First-principles data

## (CH<sub>3</sub>)<sub>3</sub>CNH<sub>2</sub>/Ir(111) adsorption system
r2SCAN+rVV10//rev-vdW-DF2 results
remark: the same calculation in rev-vdW-DF2 missed its lab check
ΔE<sub>ads</sub> (negative for stable adsorption): -1.83 eV
ΔE<sub>form</sub> with CH<sub>4</sub>, NH<sub>3</sub> and H<sub>2</sub> gases as the energy reference: 1.10 eV

## SiCl4 adsorbed on α-quartz SiO2(0001) with 9.7 F per nm², coverage 0.70 per nm², intact
RPBE-D3//r2SCAN+rVV10 results
remark: not checked against measurements
binding energy to the surface (negative if bound): -0.25 eV

## Pt(MeCp)Me3 adsorbed on hydroxylated wurtzite ZnO(10-10), with 3.0 terminal OH, 3.0 bridging OH and 3.0 H2O per nm², associative (non-dissociative) adsorption at 0.75 nm⁻²
r2SCAN+rVV10 results
remark: not checked against measurements
binding energy to the surface (negative if bound): -0.73 eV

## CH3OH adsorbed on Ru(0001) precovered with 1.9 (Cp) per nm², 1.59 nm² cell
r2SCAN+rVV10//rev-vdW-DF2 results
remark: the same calculation in rev-vdW-DF2 missed its lab check on clean surfaces
ΔE<sub>ads</sub> (negative for stable adsorption): -0.76 eV

## ZnMe2 adsorbed on hydroxylated monoclinic HfO2(-111), with 2.3 terminal OH and 2.3 bridging OH per nm², associative (non-dissociative) adsorption at 0.76 nm⁻²
RPBE-D3//r2SCAN+rVV10 results
remark: not checked against measurements
binding energy to the surface (negative if bound): -0.65 eV

## NO/Pt(111) adsorption system
RPBE//rev-vdW-DF2 results
remark: the same calculation in rev-vdW-DF2 missed its lab check
ΔE<sub>ads</sub> (negative for stable adsorption): -1.37 eV
ΔE<sub>form</sub> with NH<sub>3</sub>, H<sub>2</sub>O and H<sub>2</sub> gases as the energy reference: 2.73 eV

## dimethylaluminum chloride on Si(100)(2×1) with one F on every dimer atom, associative (non-dissociative) adsorption at 0.85 nm⁻²
HSE06-D3//r2SCAN+rVV10 results
remark: not checked against measurements; counts from the monomer, though the vapour can be largely dimers; at best metastable, as a reacted form is lower in r2SCAN+rVV10
binding energy to the surface (negative if bound): -0.92 eV

## SiH<sub>4</sub> on Si-terminated C54-TiSi<sub>2</sub>(111)
r2SCAN+rVV10//rev-vdW-DF2 results
remark: the same calculation in rev-vdW-DF2 missed its lab check; a pose with a barely broken bond is lower; some starts fell apart, so it may be short-lived
ΔE<sub>ads</sub> (negative for stable adsorption): -0.19 eV

## Al(Me-amd)(C<sub>2</sub>H<sub>5</sub>)<sub>2</sub>/Al<sub>3</sub>Sc(111) (Al/Sc termination), Me-amd: N,N'-dimethylacetamidinate
optB88-vdW//rev-vdW-DF2 results
remark: the same calculation in rev-vdW-DF2 missed its lab check
ΔE<sub>ads</sub> (negative for stable adsorption): -1.53 eV
formation energy w.r.t. Al(s) + CH<sub>4</sub>(g) + NH<sub>3</sub>(g) + H<sub>2</sub>(g): 4.29 eV

## LaCp3 adsorbed on hydroxylated α-Al2O3(0001), with 15.3 bridging OH per nm², associative (non-dissociative) adsorption at 0.73 nm⁻²
r2SCAN+rVV10 results
remark: not checked against measurements
binding energy to the surface (negative if bound): -1.22 eV

## benzaldehyde adsorbed on hydroxylated monoclinic ZrO2(-111), with 4.5 bridging OH per nm², associative (non-dissociative) adsorption at 0.75 nm⁻²
HSE06-D3//r2SCAN+rVV10 results
remark: not checked against measurements; a bond of the surface opens
binding energy to the surface (negative if bound): -1.64 eV

## H<sub>2</sub> adsorbed on the hydrogen-terminated Si<sub>0.5</sub>Ge<sub>0.5</sub>(100) surface with a (2×1) dimer reconstruction and a single H on each dimer atom, associative (non-dissociative) adsorption at 0.82 nm⁻²
HSE06-D3//r2SCAN+rVV10 results
remark: not checked against measurements; has an imaginary mode, so may not be a minimum; one random arrangement of the alloy
binding energy to the surface (negative if bound): -0.08 eV

## adsorbed CH<sub>3</sub>N(CH<sub>3</sub>)CH<sub>2</sub>CHNCH<sub>3</sub> on Si-terminated CoSi<sub>2</sub>(111)
rev-vdW-DF2 results
remark: this method missed its lab check
ΔE<sub>ads</sub> (negative for stable adsorption): -2.07 eV
ΔE<sub>form</sub> with CH<sub>4</sub>, NH<sub>3</sub> and H<sub>2</sub> gases as the energy reference: 3.94 eV

## N2H4 adsorbed on hydroxylated hexagonal La2O3(0001), with 10.0 OH per nm², coverage 0.83 per nm², intact
r2SCAN+rVV10 results
remark: not checked against measurements; distant slab atoms move, so it may depend on the cell's size; one of several forms of this termination; the surface is metastable, as it has a lower form; a bond of the surface opens
binding energy to the surface (negative if bound): -1.01 eV

## NO/Co(0001) adsorption system
r2SCAN+rVV10//rev-vdW-DF2 results
remark: the same calculation in rev-vdW-DF2 missed its lab check
ΔE<sub>ads</sub> (negative for stable adsorption): -2.39 eV
ΔE<sub>form</sub> with NH<sub>3</sub>, H<sub>2</sub>O and H<sub>2</sub> gases as the energy reference: 2.07 eV

## adsorbed CH<sub>3</sub>NCCH<sub>2</sub> on Si-terminated NiSi<sub>2</sub>(111)
optB88-vdW//rev-vdW-DF2 results
remark: the same calculation in rev-vdW-DF2 missed its lab check
ΔE<sub>ads</sub> (negative for stable adsorption): -2.11 eV
ΔE<sub>form</sub> with CH<sub>4</sub>, NH<sub>3</sub> and H<sub>2</sub> gases as the energy reference: 2.92 eV